Simulation summary

With PBE0-D3(BJ)/SMD//B3LYP-D4, we obtain for the aqueous cleavage of the Si-N bond of SiCl(OH)2-NHSiH3 (a cluster model of nitride with leftover Cl) by acid hydrolysis with H3O⁺ (3 additional explicit H₂O, etchant at 1 mol L⁻¹, associative reaction path) (remark: this method missed its lab check; the change with temperature is unreliable; ωB97M-V's Si-N barriers are far below those from measured etch rates) a decadic logarithm of the Eyring–Polanyi rate per bond in s⁻¹ at 80 °C with etchant at 1 mol dm⁻³ of 2.7 and a decadic logarithm of the Eyring–Polanyi rate per bond in s⁻¹ at 160 °C with etchant at 1 mol dm⁻³ of 2.8.

With rev-vdW-DF2, we obtain for conversion of surface-bound cyclo[CH(O)CH2CH2CHCHCH2CH2CH] to cyclo[CCH2CH2CH(O)CHCH2CH2CH] by O adatoms, with OH* as co-product, on Rh(111) a C–H distance in the transition state, breaking bond of 1.38 Å, a H–O distance in the transition state, forming bond of 1.27 Å, a magnitude of the TS imaginary frequency with the slab atoms held fixed of 1544 cm⁻¹, a q_Bader(ads) at the TS of -1.14 e and a zero-point energy correction to the forward activation energy of -0.22 eV.

With r2SCAN+rVV10//rev-vdW-DF2, we obtain for CH3NH2 on the Mo/Si-terminated (110) surface of tetragonal MoSi2 (remark: the same calculation in rev-vdW-DF2 missed its lab check on binding energies) a harmonic Gibbs free energy of adsorption at 10 Pa and 200 °C of -0.17 eV, a harmonic Gibbs free energy of adsorption at 10 Pa and 300 °C of 0.08 eV and a harmonic Gibbs free energy of adsorption at 10 Pa and 400 °C of 0.32 eV.

With rev-vdW-DF2, we obtain for the reaction Ir(hfac)* + O* → Ir(CF3C(O)CC(CF3)O)* + OH* on Ir(211) (hfac: hexafluoroacetylacetonate) a C–H distance in the transition state, breaking bond of 1.35 Å, a H–O distance in the transition state, forming bond of 1.27 Å, a magnitude of the TS imaginary frequency with the slab atoms held fixed of 1330 cm⁻¹, a q_Bader(ads) at the TS of -1.18 e and a zero-point energy correction to the forward activation energy of -0.16 eV.